Computed values

[LAK on r2SCAN geometries] MgZnO2 (Pmc21) with 12.5% of the Mg sites occupied by Sb (2.6×10²¹ cm⁻³), ordered alloy, periodic neutral dopants, undoped r2SCAN lattice, site symmetry m, no SOC (remark: not checked against measurements; the host is distorted throughout the cell; another form is close in energy, and other methods may prefer it): calculated centroid of the lowest majority-spin in-gap impurity band above the VBM = 0.53 eV, calculated bottom of the lowest majority-spin impurity band in the gap, above the valence band edge = 0.26 eV, calculated top of the lowest impurity band in the majority-spin channel in the band gap, measured from the valence band maximum = 0.63 eV, occupancy of the lowest majority-spin impurity band in the band gap = 100 %, share on Sb of the lowest majority-spin impurity band in the gap = 21 %, Sb neighbor projection of the lowest majority-spin in-gap impurity band = 57 %
[DFT (r2SCAN)] Si:Mn (Fd-3m, [Mn] = 7.7×10²⁰ cm⁻³, 1.56% of Si sites), without spin-orbit coupling, r2SCAN cell size and shape kept as before doping, periodically spaced neutral dopants, local point group -43m (remark: not checked against measurements; the valence band edge is ill-defined): calculated centroid of the lowest majority-spin in-gap impurity band above the VBM = 0.17 eV, calculated bottom of the lowest majority-spin impurity band in the gap, above the valence band edge = 0.01 eV, calculated top of the lowest impurity band in the majority-spin channel in the band gap, measured from the valence band maximum = 0.73 eV, occupancy of the lowest majority-spin impurity band in the band gap = 89 %, share on Mn of the lowest majority-spin impurity band in the gap = 32 %, Mn neighbor projection of the lowest majority-spin in-gap impurity band = 27 %
[HSE06 on r2SCAN geometries] cubic BN (F-43m) with Si at 3.12% of the N positions and a dopant density of 2.7 × 10²¹ /cm³, without spin-orbit coupling, r2SCAN cell size and shape kept as before doping, periodically spaced neutral dopants, local point group 3m (remark: not checked against measurements; another form is close in energy, and other methods may prefer it): calculated centroid of the lowest majority-spin in-gap impurity band above the VBM = 1.49 eV, calculated bottom of the lowest majority-spin impurity band in the gap, above the valence band edge = 1.33 eV, calculated top of the lowest impurity band in the majority-spin channel in the band gap, measured from the valence band maximum = 1.87 eV, occupancy of the lowest majority-spin impurity band in the band gap = 100 %, share on Si of the lowest majority-spin impurity band in the gap = 25 %, Si neighbor projection of the lowest majority-spin in-gap impurity band = 32 %
[LAK on r2SCAN geometries] W-doped rutile GeO2 (P42/mnm) with 2.08% of the Ge sites substituted (7.5×10²⁰ cm⁻³), periodic neutral dopants, r2SCAN lattice of the undoped material, dopant site symmetry mmm, SOC not included (remark: not checked against measurements; another form is close in energy, and other methods may prefer it): calculated centroid of the lowest majority-spin in-gap impurity band above the VBM = 1.69 eV, calculated bottom of the lowest majority-spin impurity band in the gap, above the valence band edge = 1.69 eV, calculated top of the lowest impurity band in the majority-spin channel in the band gap, measured from the valence band maximum = 1.70 eV, occupancy of the lowest majority-spin impurity band in the band gap = 100 %, share on W of the lowest majority-spin impurity band in the gap = 78 %, W neighbor projection of the lowest majority-spin in-gap impurity band = 7 %
[DFT (r2SCAN)] cubic SiC (3C, F-43m) with 3.12% of the carbon atoms replaced by cadmium (1.5×10²¹ cm⁻³), periodic charge-neutral doping, pristine r2SCAN lattice constants, SOC not included (remark: not checked against measurements; its carriers are neither clearly free nor bound): calculated centroid of the lowest majority-spin in-gap impurity band above the VBM = 1.57 eV, calculated bottom of the lowest majority-spin impurity band in the gap, above the valence band edge = 1.42 eV, calculated top of the lowest impurity band in the majority-spin channel in the band gap, measured from the valence band maximum = 1.89 eV, occupancy of the lowest majority-spin impurity band in the band gap = 100 %, share on Cd of the lowest majority-spin impurity band in the gap = 27 %, Cd neighbor projection of the lowest majority-spin in-gap impurity band = 28 %
[TASK on r2SCAN+rVV10 geometries] Nb-doped HfS2 (P3̅m1), 2.08% Nb_Hf, 3.1×10²⁰ cm⁻³, bulk layered crystal, periodic array of neutral dopants, at the undoped r2SCAN+rVV10 lattice, site symmetry 2/m, no spin-orbit coupling (remark: not checked against measurements; another form is close in energy, and other methods may prefer it): calculated centroid of the lowest majority-spin in-gap impurity band above the VBM = 1.01 eV, calculated bottom of the lowest majority-spin impurity band in the gap, above the valence band edge = 0.94 eV, calculated top of the lowest impurity band in the majority-spin channel in the band gap, measured from the valence band maximum = 1.05 eV, occupancy of the lowest majority-spin impurity band in the band gap = 100 %, share on Nb of the lowest majority-spin impurity band in the gap = 63 %, Nb neighbor projection of the lowest majority-spin in-gap impurity band = 18 %
[TASK on r2SCAN geometries] O-doped GaAlAs2 (P-4m2, 1.4×10²¹ cm⁻³, 6.25% of As sites substituted), ordered alloy, periodic array of neutral dopants, at the undoped r2SCAN lattice, site symmetry mm2, no spin-orbit coupling (remark: not checked against measurements; another form is close in energy, and other methods may prefer it): calculated centroid of the lowest majority-spin in-gap impurity band above the VBM = 1.00 eV, calculated bottom of the lowest majority-spin impurity band in the gap, above the valence band edge = 0.67 eV, calculated top of the lowest impurity band in the majority-spin channel in the band gap, measured from the valence band maximum = 1.10 eV, occupancy of the lowest majority-spin impurity band in the band gap = 100 %, share on O of the lowest majority-spin impurity band in the gap = 8 %, O neighbor projection of the lowest majority-spin in-gap impurity band = 43 %
[DFT (r2SCAN)] C-doped InAlP2 (P-4m2, 1.4×10²¹ cm⁻³, 12.5% of Al sites substituted), ordered alloy, periodic neutral dopants, undoped r2SCAN lattice, site symmetry m, no SOC (remark: not checked against measurements; another form is close in energy, and other methods may prefer it; the valence band edge is ill-defined): calculated centroid of the lowest majority-spin in-gap impurity band above the VBM = 0.47 eV, calculated bottom of the lowest majority-spin impurity band in the gap, above the valence band edge = 0.32 eV, calculated top of the lowest impurity band in the majority-spin channel in the band gap, measured from the valence band maximum = 0.58 eV, occupancy of the lowest majority-spin impurity band in the band gap = 100 %, share on C of the lowest majority-spin impurity band in the gap = 28 %, C neighbor projection of the lowest majority-spin in-gap impurity band = 27 %